Simulation summary

cubic magnesium mercury selenide (Mg3HgSe4) [P-43m] (on the lattice of Mg3HgS4) was studied in SCAN0, where its calculated smallest direct gap equals 3.559 eV.
Within optB86b-vdW, monoclinic Mg2Hf2AsP3 [Pm] (at 1.5 GPa) is found to have a density of states within about 0.2 eV of the Fermi level of 0.173 states/eV per atom.
Within rev-vdW-DF2, trigonal zirconium tin selenide (ZrSn2Se6) [P-3m1] (remark: doubtful: the gap is so narrow that the bands may be inverted) is found to have a mean electron mass of 0.41 m_e.
Within AM05, trigonal Ag2TeF6 [P-31m] is found to have an energy of formation of -1.53 eV/atom.
rhombohedral intermetallic LaCa [R-3m] was studied in SOGGA11, where its calculated band gap equals 0.00 eV.
Within AM05, tetragonal Ca2SiTe4 [I-42m] is found to have an energy of formation of -0.77 eV/atom.
Within r²SCAN, tetragonal Ge13C [I-4m2] (-2% biaxial strain in the (001) plane) is found to have a density of states within about 0.4 eV of the Fermi level of 0.070 states/eV per atom, an energy relative to the unstrained cell of 8.380 meV/atom and a mean in-plane stress, positive in tension of -3.268 GPa.
Within PBEsol, TiCu3 [Pm-3m] (on the lattice of TiPd3) is found to have a net moment of 0.32 μB/atom.
Within Stillinger-Weber (force field), Hg3SeTe2 [P3m1] is found to have a volume of 31.8 Å³/atom.
Within r²SCAN, tetragonal indium gallium antimonide (In3GaSb4) [P-4m2] (remark: without LO-TO splitting) is found to have a top optical phonon of 204 cm-1.
cubic barium hafnium manganese oxide (Ba2HfMnO6) [Fm-3m] was studied in PBEsol+U (remark: not the ground state), where its largest spin moment on one atom equals 3.021 μB.
monoclinic Ba2SeS5 [C2] was studied in PBEsol (remark: doubtful), where its mean electronic relative permittivity equals 5.862 and its long-wavelength refractive index (mean over directions) equals 2.421.
Within rVV10, rhombohedral Bi3SbSe2Te4 [R3m] is found to have an energy of formation of -0.24 eV/atom.
Within vdW-DF2, tetragonal intermetallic Ti2NbZn [I4/mmm] is found to have a density of states within about 0.2 eV of the Fermi level of 1.196 states/eV per atom and a mean Fermi velocity of 2.480 10⁵ m/s.
monoclinic ScSbSeTe2 [C2/m] was studied in BEEF-vdW, where its volume equals 32.3 Å³/atom.
Within PBEsol, Ti4GaGe [P-6m2] (remark: without LO-TO splitting) is found to have a top optical phonon of 314 cm-1.
Within LDA+SOC, Hf2Co4AgAu [I4/mmm] is found to have a net moment of 0.20 μB/atom.
As measured, H2 (solid, P63/mmc) at ambient pressure has a band gap of 15.0 eV (solid molecular hydrogen). Within RS-DDH, cubic H (hydrogen) [Pa-3] (at 1 GPa) is found to have a calculated band gap of 13.86 eV.
Within PBEsol+SOC, Al [P6/mmm] is found to have a density of states within about 0.2 eV of the Fermi level of 0.438 states/eV per atom and a mean Fermi velocity of 13.48 10⁵ m/s.
Within r2SCAN+D3(BJ), triclinic BeCu2GeTeSe3 [P1] is found to have an energy of formation of -0.36 eV/atom.
Within rVV10, tetragonal indium lead fluoride (In2PbF4) [I4/mmm] is found to have a lowest optical phonon at the zone centre (negative if imaginary) of 55.45 cm⁻¹.
monoclinic intermetallic CaHfBi2 [C2/m] was studied in HSE06, where its volume equals 29.7 Å³/atom.
Within PBEsol, RbCdP [P63/mmc] (remark: doubtful: the gap is so narrow that the bands may be inverted) is found to have a mean electron mass of 0.04 m_e.
rhombohedral vanadium gallium carbide (V2GaC) [R3m] was studied in rev-vdW-DF2, where its volume equals 11.8 Å³/atom.
TiCrNiAl [F-43m] was studied in PET-OMat-S (machine-learned potential), where its longitudinal speed of sound in a polycrystal equals 6.199 km/s, its transverse speed of sound in a polycrystal equals 3.224 km/s and its elastic Debye temperature equals 453.8 K.
Within HSE06, tetragonal LaPdGe2Si [I4mm] (+1% biaxial strain in the (100) plane) (remark: doubtful) is found to have an energy relative to the unstrained cell of 2.171 meV/atom.
orthorhombic Al3GaPSb3 [Amm2] was studied in PBEsol, where its transverse speed of sound in a polycrystal equals 2.706 km/s and its elastic Debye temperature equals 299.8 K.
Within optPBE-vdW, rhombohedral Sc2Se3 (scandium(III) selenide) [R-3m] is found to have a lowest optical phonon at the zone centre (negative if imaginary) of 61.25 cm⁻¹.
Within PET-OMAD-S (machine-learned potential), In3GaAlP5 [R3m] is found to have an energy of formation of -0.29 eV/atom.
tetragonal intermetallic FePtNi [I4mm] (+0.8% biaxial strain in the (110) plane) was studied in PBEsol, where its calculated band gap equals 0.00 eV.
tetragonal barium magnesium antimonide (BaMgSb) [I4/mmm] was studied in SCAN, where its density of states within about 0.2 eV of the Fermi level equals 0.163 states/eV per atom.
orthorhombic rhenium molybdenum boride (ReMoB2) [Amm2] was studied in PET-OMat-S (machine-learned potential), where its energy of formation equals -0.30 eV/atom.